Computed values

[PBEsol] Sr3Cu2Mg2P4 in P-3m1: energy of formation = -0.9 eV/atom